We ran r2SCAN+rVV10 on wurtzite AlN co-doped with Zn (16.7% of cation sites) and Ti (16.7% of cation sites) (Al32Zn8Ti8N48 SQS (one configuration), (0001) film strained biaxially by +2%, homogeneous +P to -P or reverse switching through the layered hexagonal structure) (remark: this method missed its lab check; real films switch at far lower fields) and found that its intrinsic Ec from the steepest slope of the path (forward) is 20.0 MV/cm and its ideal coercive field from the steepest point of the switching energy profile, backward is 19.3 MV/cm.
When Hf0.5Zr0.5O2:Lu (Pca2₁, 6.25% cation-site substitution, 1.56% of O sites vacant for charge balance) ((001) epitaxial film, biaxial strain of 0%, alloy modelled by one Hf15Zr15Lu2O63 SQS, spatially uniform switching where the spacer layers turn polar and the polar layers turn into spacers) is calculated with r2SCAN+rVV10 (remark: this method missed its lab check; real films switch at far lower fields), the intrinsic Ec from the steepest slope of the path (forward) is 11.0 MV/cm and the ideal coercive field from the steepest point of the switching energy profile, backward is 9.6 MV/cm.
We ran DFT-LDA on HfO2:Gd (Pca2₁, 12.5% cation-site substitution, 3.12% of O sites vacant for charge balance) ((111) film, 0% biaxial strain, Hf28Gd4O62 SQS cell, homogeneous polarization switching via Pbcm with O crossing the cation planes) (remark: the same calculation in r2SCAN+rVV10 missed its lab check; real films switch at far lower fields) and found that its intrinsic Ec from the steepest slope of the path (forward) is 24.0 MV/cm and its ideal coercive field from the steepest point of the switching energy profile, backward is 28.9 MV/cm.
We ran r²SCAN on polar orthorhombic (Pca21) HfO2 with Sc on 3.12% of the cation sites and P on 3.12% of the cation sites (fully relaxed at zero stress, one Hf30ScPO64 special quasirandom structure, uniform switching path that exchanges the polar and spacer layers) (remark: the same calculation in r2SCAN+rVV10 missed its lab check; another path to the same state is lower; real films switch at far lower fields) and found that its intrinsic Ec from the steepest slope of the path (forward) is 15.4 MV/cm and its ideal coercive field from the steepest point of the switching energy profile, backward is 18.2 MV/cm.
We ran GGA-PBEsol on wz-ZnO with Sc and compensating vacancies on 8.33% and 4.17% of the cation lattice sites, respectively (no applied stress, one quasirandom Zn42Sc4O48 supercell, single-domain homogeneous reversal by way of the h-BN-type structure) (remark: the same calculation in r2SCAN+rVV10 missed its lab check; real films switch at far lower fields) and found that its intrinsic Ec from the steepest slope of the path (forward) is 11.2 MV/cm and its ideal coercive field from the steepest point of the switching energy profile, backward is 11.3 MV/cm.
We ran GGA-PBEsol on Hf0.5Zr0.5O2:Mg (Pca2₁, 6.25% cation-site substitution, 3.12% of O sites vacant for charge balance) ((001) film, 0% biaxial strain, Hf15Zr15Mg2O62 SQS cell, homogeneous polarization switching via Pbcm with O crossing the cation planes) (remark: the same calculation in r2SCAN+rVV10 missed its lab check; real films switch at far lower fields) and found that its intrinsic Ec from the steepest slope of the path (forward) is 20.7 MV/cm and its ideal coercive field from the steepest point of the switching energy profile, backward is 14.8 MV/cm.
We ran r²SCAN on polar orthorhombic (Pca21) HfO2 with N on 3.12% of the anion sites and compensating vacancies on 1.56% of the O sites ((111) film at +2% biaxial strain (Hf32O61N2 cell), uniform switching through the Pbcm phase, oxygen moving across the cation layers) (remark: the same calculation in r2SCAN+rVV10 missed its lab check; real films switch at far lower fields) and found that its intrinsic Ec from the steepest slope of the path (forward) is 22.1 MV/cm and its ideal coercive field from the steepest point of the switching energy profile, backward is 18.6 MV/cm.
When polar orthorhombic (Pca21) Hf0.75Zr0.25O2 with Ge on 3.12% of the cation sites (stress-free, one quasi-random Hf23Zr8GeO64 cell, uniform polarization reversal through the tetragonal structure) is calculated with r²SCAN (remark: the same calculation in r2SCAN+rVV10 missed its lab check; real films switch at far lower fields), the intrinsic Ec from the steepest slope of the path (forward) is 12.3 MV/cm and the ideal coercive field from the steepest point of the switching energy profile, backward is 11.6 MV/cm.
We ran DFT-LDA on polar orthorhombic (space group No. 29) Hf0.5Zr0.5O2 with Mg on 3.12% of cation sites, compensating V_O on 1.56% and uncompensated V_O on 1.56% of O sites (zero stress, one Zr16Hf15MgO62 SQS supercell, coherent switching, oxygen moving across the cation planes, Pbcm pathway) (remark: the same calculation in r2SCAN+rVV10 missed its lab check; real films switch at far lower fields) and found that its intrinsic Ec from the steepest slope of the path (forward) is 16.0 MV/cm and its ideal coercive field from the steepest point of the switching energy profile, backward is 15.3 MV/cm.
We ran r²SCAN on HfO2:La (Pca2₁, 6.25% cation-site substitution, 1.56% of O sites vacant for charge balance) ((001) film, 0% biaxial strain, Hf30La2O63 SQS cell, homogeneous polarization switching via Pbcm with O crossing the cation planes) (remark: the same calculation in r2SCAN+rVV10 missed its lab check; real films switch at far lower fields) and found that its intrinsic Ec from the steepest slope of the path (forward) is 18.6 MV/cm and its ideal coercive field from the steepest point of the switching energy profile, backward is 18.2 MV/cm.
We ran r²SCAN on wurtzite AlN co-doped with Ga (8.33% of cation sites) and Gd (8.33% of cation sites) (no applied stress, one quasirandom Al40Ga4Gd4N48 supercell, single-domain homogeneous reversal by way of the h-BN-type structure) (remark: the same calculation in r2SCAN+rVV10 missed its lab check; real films switch at far lower fields) and found that its intrinsic Ec from the steepest slope of the path (forward) is 33.4 MV/cm and its ideal coercive field from the steepest point of the switching energy profile, backward is 32.7 MV/cm.
We ran r²SCAN on wurtzite AlN with Y on 8.33% of the cation sites ((0001) film at +3% biaxial strain, one quasi-random Al44Y4N48 cell, uniform polarization reversal through the layered hexagonal structure) (remark: the same calculation in r2SCAN+rVV10 missed its lab check; real films switch at far lower fields) and found that its intrinsic Ec from the steepest slope of the path (forward) is 23.2 MV/cm and its ideal coercive field from the steepest point of the switching energy profile, backward is 23.1 MV/cm.